wurtzite magnesium telluride in No. 186 was studied in r²SCAN and r²SCAN+rVV10, where its highest polar LO phonon frequency equals 291 cm^-1. When MgTe (phase not stated) is measured, the zone-centre LO phonon is 292 cm⁻¹ (300 K, Raman spectroscopy).
Y2CuAuO4 in No. 187 was studied in DFT (r2SCAN), where its highest polar LO phonon frequency equals 729 cm^-1.
Within DFT (r2SCAN), BaNiN3 in No. 12 is found to have a highest polar LO phonon frequency of 1985 cm^-1.
Within DFT (r2SCAN), aluminum arsenate in No. 82 is found to have a highest polar LO phonon frequency of 1036 cm^-1.
Within DFT (r2SCAN), protoenstatite (magnesium metasilicate) is found to have a highest polar LO phonon frequency of 1148 cm^-1.
Within r²SCAN and HSE06, La2ScTiS6 in No. 14 is found to have a highest polar LO phonon frequency of 407 cm^-1.
Within DFT (r2SCAN), PrY3S6 in No. 11 is found to have a highest polar LO phonon frequency of 362 cm^-1.
Within DFT (r2SCAN), ScF3 in P6/mmm is found to have a highest polar LO phonon frequency of 664 cm^-1.
lithiowodginite (LiTa3O8) was studied in DFT (r2SCAN), where its highest polar LO phonon frequency equals 907 cm^-1.
Within DFT (r2SCAN), CaGa2Sb2O7 in R32 is found to have a highest polar LO phonon frequency of 895 cm^-1.
Within r²SCAN and r²SCAN+rVV10, SrPS4 in No. 2 is found to have a highest polar LO phonon frequency of 637 cm^-1.
tetragonal yttrium oxyfluoride was studied in DFT (r2SCAN), where its highest polar LO phonon frequency equals 607 cm^-1.